Simulation summary

rev-vdW-DF2//r2SCAN+rVV10 gives the reaction O-H* + SiCl4 → O-SiCl3* + HCl on amorphous HfO2 with 6.7 OH per nm² (1.19 nm² cell) (remark: r2SCAN+rVV10 missed its lab check on barriers; a lower path may exist; an adduct forms first, over the path's highest saddle; one patch of a glass that a learned potential made; the saddle may be that of another motion) a reaction barrier from the adsorbed state of 0.67 eV, a transition-state energy (relative to the separated reactants, after an earlier step) of -0.49 eV and a transition-state energy of an earlier step on adsorption (relative to the separated reactants) of 0.04 eV.
transition-state theory on optB88-vdW//r2SCAN+rVV10 gives the reaction [C4H9S]* + Ta(NtBu)(NMe2)3 → NMe2* + [C4H9S]Ta(NtBu)(NMe2)2 (Ta(NtBu)(NMe2)3 = (tert-butylimido)tris(dimethylamido)tantalum) at a full inhibitor layer of butanethiol (bound by BuSH → C4H9S* + ½ H2; 6.1 per nm²) on pristine Cu(111) (A = 1.48 nm², P = 10 Pa) (remark: not checked against measurements; a surface atom is drawn up, over an unknown barrier; an inhibitor lifts off the surface, over an unknown barrier; from a constrained structure, not a true saddle; the final products' energy is unknown; with estimated vibrations) a log10(net TOF / s⁻¹) at 150 °C, without competing reactions of -28.5, a log10(net TOF / s⁻¹) at 250 °C, without competing reactions of -24.1 and a log10(net TOF / s⁻¹) at 350 °C, without competing reactions of -21.1.
rev-vdW-DF2//r2SCAN+rVV10 predicts that the reaction RuO4 → RuO3* + O* at a full inhibitor layer of diethyl sulfide (bound by Et2S → C2H5S* + C2H5*; 2.2 per nm²) on clean TiN(100) (supercell area of 1.78 nm²) (remark: not checked against measurements; an unconfirmed saddle; other bonds change too) has a transition-state energy referenced to the reactants at infinite separation of -4.42 eV and a ΔE‡ shift of the TS level by the inhibitor (inhibited − uninhibited, best site on each) of 1.20 eV.
r2SCAN+rVV10 predicts that HfCl4 adsorbed on Ge(100)-(2×1):H with one H per dimer atom (supercell area of 1.28 nm²) has a d(Hf_ads–H_surf), shortest of 2.32 Å.
rev-vdW-DF2//r2SCAN+rVV10 predicts that the reaction MoO2Br* + H2 → MoHO2* + HBr on hydroxylated m-ZrO<sub>2</sub>(-111) at a bridging OH density of 4.5 per nm², functionalised by O-H* + MoO<sub>2</sub>Br<sub>2</sub> → O-MoO<sub>2</sub>Br* + HBr (supercell area of 1.33 nm²) (remark: not checked against measurements; the adsorbed and transition states count from slightly different forms of the surface; the reference surface relaxed to a lower form) has a reaction barrier from the adsorbed state of 1.67 eV.
transition-state theory on rev-vdW-DF2//r2SCAN+rVV10 gives Mo(C6H6)2 adsorbed on a full inhibitor layer of butanethiol (bound by BuSH → C4H9S* + ½ H2; 6.1 per nm²), less one molecule per cell, on pristine W(110) (A = 1.48 nm², P = 10 Pa) (remark: not checked against measurements; a structure isn't fully relaxed; the reference layer relaxed to a lower form; with estimated vibrations) a log10 of the equilibrium fractional coverage by the intact molecule at 250 °C, ignoring reactions of -9.5.
r2SCAN+rVV10 gives the reaction [C4H9O3P]H* + HfCl4 → [C4H9O3P]HfCl3* + HCl at a full inhibitor layer of butylphosphonic acid (bound by BuPO3H2 → PC4H10O3* + ½ H2; 5.2 per nm²) on bare TaN(100) (cubic, distorted) (supercell area of 1.54 nm²) (remark: not checked against measurements; a higher saddle may lie on the way; from a constrained structure, not a true saddle; the ideal slab's distortion is peculiar to this cell) a transition-state energy referenced to the reactants at infinite separation of 1.96 eV and a reaction barrier from the adsorbed state of 2.49 eV.
rev-vdW-DF2//r2SCAN+rVV10 gives the reaction [C4H9S]* + MoO2Cl2 → Cl* + [C4H9S]MoO2Cl at a full inhibitor layer of butanethiol (bound by BuSH + OH* → C4H9S* + H2O; 5.8 per nm²), less one molecule per cell, on hydroxylated hexagonal La<sub>2</sub>O<sub>3</sub>(0001) slab with a surface OH concentration of 10.0 nm⁻² (supercell area of 1.20 nm²) (remark: not checked against measurements; other bonds change too; the slab has a lower form; the surface has many forms, and lower ones may exist) a ΔE<sub>r</sub> for non-interacting reactants going to non-interacting products of -0.19 eV.
transition-state theory on rev-vdW-DF2//r2SCAN+rVV10 gives bis(ethylcyclopentadienyl)ruthenium adsorbed on a full inhibitor layer of benzenethiol (bound by PhSH → C6H5S* + ½ H2; 1.9 per nm²), less one molecule per cell, on pristine Ru(0001) (A = 1.57 nm², P = 10 Pa) (remark: not checked against measurements; the inhibitors move aside, over an unknown barrier; with estimated vibrations) a log10 of the equilibrium fractional coverage by the intact molecule at 250 °C, ignoring reactions of 0.0.
optB88-vdW//r2SCAN+rVV10 gives the reaction C8H17S* → C8H16 + SH* at a full inhibitor layer of 1-octanethiol (bound by OctSH → C8H17S* + ½ H2; 5.9 per nm²) on pristine Mo(110) (supercell area of 1.54 nm²) (remark: r2SCAN+rVV10 missed its lab check on layers' densities and losses; a higher saddle may lie on the way) a kinetic barrier of 1.95 eV.
transition-state theory on optB88-vdW//r2SCAN+rVV10 gives the reaction MoCl5 → MoCl5* (between the inhibitors) at a full inhibitor layer of butylphosphonic acid (bound by BuPO3H2 → PC4H10O3* + ½ H2; 5.4 per nm²), less one molecule per cell, on pristine Co(0001) (A = 1.47 nm², P = 10 Pa) (remark: not checked against measurements; each molecule is taken to wait as the bound ion; from a constrained structure, not a true saddle; the adsorbed precursor is ionized, so this holds only at about one per cell; the inhibitors move aside, over an unknown barrier; the product can fall back, so it assumes a further step that takes 1 s; the top may be a constrained point on the way into the layer; with estimated vibrations) a log10(net TOF / s⁻¹) at 250 °C, without competing reactions of -4.1, a log10(net TOF / s⁻¹) at 400 °C, without competing reactions of -6.1 and a log10(net TOF / s⁻¹) at 550 °C, without competing reactions of -7.6.
r2SCAN+rVV10 predicts that the reaction O-H* + GaCl3 → O-GaCl2* + HCl at a full inhibitor layer of (dimethylamino)trimethylsilane (bound by SiMe3(NMe2) + H* → SiC3H9* + C2H7N; 2.8 per nm²) on amorphous SiO<sub>2</sub> with 4.1 OH/nm² (supercell area of 1.45 nm²) (remark: not checked against measurements; includes a rearrangement of the surface; one patch of a glass that a learned potential made; the slab has a lower form) has a transition-state energy referenced to the reactants at infinite separation of 0.11 eV, a reaction barrier from the adsorbed state of 0.80 eV, a ΔE‡ shift of the TS level by the inhibitor (inhibited − uninhibited, best site on each) of 0.69 eV, an energy change of reaction from isolated reactants to adsorbed products of -0.02 eV and a ΔE<sub>r</sub> for non-interacting reactants going to non-interacting products of -0.14 eV.
transition-state theory on optB88-vdW//r2SCAN+rVV10 predicts that the reaction GaCl3 → GaCl2* + Cl* at a full inhibitor layer of aniline (bound by aniline + OH* → C6H6N* + H2O; 4.5 per nm²), less one molecule per cell, on amorphous Al2O3 with 7.2 OH per nm² (1.11 nm² cell, gas at 10 Pa) (remark: not checked against measurements; from a constrained structure, not a true saddle; one patch of a glass that a learned potential made; the product can fall back, so it assumes a further step that takes 1 s; the slab has a lower form; the top may be a constrained point on the way into the layer; with estimated vibrations) has a log10(net TOF / s⁻¹) at 150 °C, without competing reactions of 1.4, a log10(net TOF / s⁻¹) at 250 °C, without competing reactions of -0.7 and a log10(net TOF / s⁻¹) at 350 °C, without competing reactions of -2.7.
transition-state theory on rev-vdW-DF2//r2SCAN+rVV10 predicts that MoO2Cl2 adsorbed on a full inhibitor layer of (dimethylamino)trimethylsilane (bound by SiMe3(NMe2) → SiC5H14N* + ½ H2; 1.9 per nm²) on pristine Ir(111) (supercell area of 1.59 nm²) (remark: not checked against measurements; with estimated vibrations) has a log10 of the molecular desorption rate constant in s⁻¹ at 250 °C of 12.9.
optB88-vdW//r2SCAN+rVV10 predicts that the reaction Ru(PhEt)(Et-chd) → Ru(PhEt)* + Et-chd (Ru(PhEt)(Et-chd) = (1-ethyl-1,4-cyclohexadiene)(ethylbenzene)ruthenium) on amorphous MoO<sub>3</sub> with 4.1 OH/nm² (model of the native oxide on Mo) (supercell area of 1.46 nm²) (remark: not checked against measurements; one patch of a glass that a learned potential made) has a ΔE<sub>r</sub> for non-interacting reactants going to non-interacting products of -1.14 eV.
r2SCAN+rVV10 predicts that the reaction Hf(NMe2)4 → Hf(NMe2)3* + NMe2* (Hf(NMe2)4 = tetrakis(dimethylamido)hafnium) at a full inhibitor layer of aniline (bound by aniline → C6H6N* + H*; 2.7 per nm²), less one molecule per cell, on NiSi(010) without adsorbates, in the Pnma convention that takes b as the shortest axis (supercell area of 1.13 nm²) (remark: not checked against measurements; an unconfirmed saddle; the slab has a lower form) has a transition-state energy referenced to the reactants at infinite separation of -0.38 eV, a reaction barrier from the adsorbed state of 0.78 eV and a ΔE‡ shift of the TS level by the inhibitor (inhibited − uninhibited, best site on each) of 2.26 eV.